Calculated properties

TaRuP (Pnma) was studied in DFT-PBEsol, where its density of states within about 0.4 eV of the Fermi level equals 0.349 states/eV per atom.

FeCo3Ru4Ni6 (Pm) was studied in r2SCAN+rVV10, where its density of states within about 0.4 eV of the Fermi level equals 1.162 states/eV per atom, its spin polarisation near the Fermi level equals -30.22 % and its largest spin moment on one atom equals 3.046 μB.

Within DFT-PBEsol, Y6CuAuAl4 (I4/mmm) is found to have a density of states within about 0.4 eV of the Fermi level of 0.641 states/eV per atom, a shear modulus (Hill average) of 31.50 GPa, a Young's modulus (Hill average) of 82.39 GPa, an elastic constant C11 of 127.3 GPa, an elastic constant C12 of 19.16 GPa and an elastic constant C13 of 66.33 GPa.

Nb6MoMn (Cmmm) was studied in TASK, where its density of states within about 0.4 eV of the Fermi level equals 0.813 states/eV per atom.